Calculated properties

Calculations on Bi8Te9 (space group R-3m, No. 166) with Meep, on r2SCAN+rVV10 yield a WGP extinction ratio at 248 nm of 9.3 dB and a transmission of the wire grid at 248 nm of 37 %.
Calculations on LiSc3Se4 (space group I4/mmm, No. 139) with Meep, on r2SCAN yield a WGP extinction ratio at 248 nm of 35.5 dB and a transmission of the wire grid at 248 nm of 44 %.
Calculations on MgNb2N3 (space group P63/mcm) with Meep, on r2SCAN yield a WGP extinction ratio at 248 nm of 51.6 dB and a transmission of the wire grid at 248 nm of 41 %.
With Meep, on r2SCAN+U, we obtain for columbite-type CdV2O6 (gap: own, wavelength: 248, period: 100, width: 30, height: 150) a WGP extinction ratio at 248 nm of 22.5 dB and a transmission of the wire grid at 248 nm of 47 %.
With Meep, on r2SCAN+D4, we obtain for Ta3Si2N6 (space group R-3m, No. 166) a WGP extinction ratio at 248 nm of 25.1 dB and a transmission of the wire grid at 248 nm of 49 %.
With Meep, on r2SCAN+D4, we obtain for Hf4AsN4Br2 (space group R-3m, No. 166) a WGP extinction ratio at 248 nm of 48.9 dB and a transmission of the wire grid at 248 nm of 40 %.
With Meep, on r2SCAN+rVV10 with the gap of HSE06, we obtain for Bi5Sb3S12 (space group R3, No. 146) a WGP extinction ratio at 248 nm of 30.8 dB and a transmission of the wire grid at 248 nm of 45 %.
Calculations on FeCrW2N4 (space group P21/m, No. 11) (gap: HSE06, wavelength: 248, period: 100, width: 30, height: 150) with Meep, on r2SCAN yield a WGP extinction ratio at 248 nm of 47.8 dB and a transmission of the wire grid at 248 nm of 40 %.
With Meep, on r2SCAN with the gap of HSE06, we obtain for Bi4WO8Te (space group P-42m, No. 111) a WGP extinction ratio at 248 nm of 35.4 dB and a transmission of the wire grid at 248 nm of 44 %.
Calculations on MgNiPdO4 (space group P2/m, No. 10) with Meep, on r2SCAN+U with the gap of HSE06 yield a WGP extinction ratio at 248 nm of 40.2 dB and a transmission of the wire grid at 248 nm of 39 %.